Calculated properties

- BaSe (Cmcm), gap: G0W0, wavelength: 589, thickness: 500: r2SCAN+rVV10 calculated Kane energy parameter of the lowest vertical band-to-band transition 0.00 eV
- PbZrO3 (R3c, #161), gap: HSE06, wavelength: 589, thickness: 500: r2SCAN+rVV10 calculated Kane energy parameter of the lowest vertical band-to-band transition 3.34 eV
- Rb2Ac2SeS3 (Pm, #6), gap: G0W0, wavelength: 589, thickness: 500: r2SCAN+rVV10 calculated Kane energy parameter of the lowest vertical band-to-band transition 0.34 eV
- La2SeS2 (Pnma, #62), gap: HSE06, wavelength: 589, thickness: 500: r2SCAN+D4 calculated Kane energy parameter of the lowest vertical band-to-band transition 0.00 eV
- GaTaO4 (Cmmm, #65), gap: HSE06, wavelength: 589, thickness: 500: r²SCAN calculated Kane energy parameter of the lowest vertical band-to-band transition 0.00 eV
- CsKP3 (Fmmm, #69), gap: HSE06, wavelength: 589, thickness: 500: r²SCAN calculated Kane energy parameter of the lowest vertical band-to-band transition 0.05 eV
- ZnSO4 (I-4, #82), gap: HSE06, wavelength: 589, thickness: 500: r²SCAN calculated Kane energy parameter of the lowest vertical band-to-band transition 0.24 eV
- LaB3O6 (C2/c), gap: HSE06, wavelength: 589, thickness: 500: r²SCAN calculated Kane energy parameter of the lowest vertical band-to-band transition 0.00 eV
- Ba3(AsO4)2 (R-3m), gap: HSE06, wavelength: 589, thickness: 500: r²SCAN calculated Kane energy parameter of the lowest vertical band-to-band transition 0.00 eV
- CaIn2S4 (P-3m1, #164), gap: HSE06, wavelength: 589, thickness: 500: r2SCAN+rVV10 calculated Kane energy parameter of the lowest vertical band-to-band transition 0.58 eV
- La2Se3 (P-3m1), gap: HSE06, wavelength: 589, thickness: 500: r²SCAN calculated Kane energy parameter of the lowest vertical band-to-band transition 1.80 eV
- Ba2PBr (R-3m, #166), gap: G0W0, wavelength: 450, thickness: 500: r2SCAN+rVV10 calculated Kane energy parameter of the lowest vertical band-to-band transition 0.40 eV